Mn3Sn (P6_3/mmc); PBEsol; net spin moment 1.24 μB/atom
Co8Pt3 (C2/m); HSE06 (remark: doubtful: the cells may be in different spin or electronic states, so their differences needn't come from the stated change); net spin moment 1.58 μB/atom
Ti2Pt3Zn(100) slab (C2/m), 8.2 Å film; SOGGA; net spin moment 0.08 μB/atom
Co2Al (Cmmm); OFR2; net spin moment 0.76 μB/atom
MnPd4Al5(110) slab (P4/mmm), 8.5 Å film; HSE06; net spin moment 0.38 μB/atom
Pt2NiAg(11-20) slab (R-3m), 5.5 Å film; HSE06; net spin moment 0.49 μB/atom
GdCo2B2, (101) film, about 10 Å thick, with Pt for the outermost Co; PBEsol; net spin moment 1.44 μB/atom
NdTe, thin film exposing the (001) face, about 10 Å thick, with La for the outermost Nd; PBEsol+U (remark: doubtful: the run may have ended in a false, metastable or unconverged electronic or spin state); net spin moment 0.69 μB/atom
CuSnO3 (Pmma); r2SCAN+rVV10; net spin moment 0.20 μB/atom
Mn2Fe2PdNi (Amm2); HSE12s; net spin moment 2.50 μB/atom
MnCoO4 (C2/m), sheet, 1 layer; rVV10; net spin moment 0.64 μB/atom
CsVSe2 (C2/c), (001) surface, 5.3 Å film; LDA; net spin moment 0.50 μB/atom
Hf4CoAg (P4/mmm); mBEEF; net spin moment 0.18 μB/atom
CrIr5(010) slab (Cmmm), 5.7 Å film; r2SCAN+SOC; net spin moment 0.22 μB/atom
westerveldite (FeAs), (001) surface, 8.9 Å film; PBEsol (remark: not the ground state; doubtful); net spin moment 0.35 μB/atom
EuCrO3, thin film exposing the (001) face, about 8 Å thick, with Se for the outermost O; r2SCAN; net spin moment 1.80 μB/atom
Ti4CSb2, (001) film, about 14 Å thick (on the ordered crystal's own axes), with V for the outermost Ti; PBEsol; net spin moment 0.26 μB/atom
Co2FeNi (Pmm2); PBEsol; net spin moment 1.54 μB/atom
Fe5As (Cmmm), (010) surface, 5.9 Å film; HSE06; net spin moment 2.43 μB/atom
FeCoPt(11-20) slab (P-6m2), 10.2 Å film; r2SCAN; net spin moment 1.78 μB/atom
Mn2Co(001) slab (I4_1/amd), 15.6 Å film; PBEsol (remark: not the ground state; doubtful); net spin moment 0.24 μB/atom
Fe3PtNi2 (Pmma), (100) surface, 5.5 Å film; PBEsol; net spin moment 1.77 μB/atom
CrAl4 (I4/m), (100) surface, 9.7 Å film; HSE06; net spin moment 0.43 μB/atom
double perovskite La2ZnIrO6(010) slab, 5.7 Å film; HSE06; net spin moment 0.10 μB/atom
Sm2CN2O2(11-20) slab (P-3m1), 9.5 Å film; PBEsol (remark: doubtful); net spin moment 1.43 μB/atom
Eu2ZnIn3 (Cm); r2SCAN; net spin moment 2.33 μB/atom
MnPdGa2 (P4/mmm), (110) surface, 5.9 Å film; PBEsol; net spin moment 0.79 μB/atom
CrRh3(11-20) slab (P-6m2), 6.6 Å film; PBEsol; net spin moment 0.09 μB/atom
Li2Sc2Ti3RuO12 (P1); HSE06; net spin moment 0.10 μB/atom
CoCrP2(010) slab (P2_1/m), 6.1 Å film; r2SCAN; net spin moment 0.49 μB/atom
CoCu3Al(110) slab (I4mm), 7.5 Å film; LDA; net spin moment 0.31 μB/atom
Ta2VO6(010) slab (C2/m), 3.7 Å film; TM; net spin moment 0.33 μB/atom